Computed values

Crystal, Space group, Method, Remark, Formation energy referenced to the P-6m2 phases of SrLiSn and SrAuSn [meV/atom]
rhombohedral Sn3AuLi2Sr3, "R32, no. 155", HSEsol+SOC, doubtful: it includes the strain energy of another functional's geometry, 11.96
rhombohedral Sn3Au2LiSr3, "R32, no. 155", PBEsol, doubtful: the cell and its end members may not have kept one structure, 6.312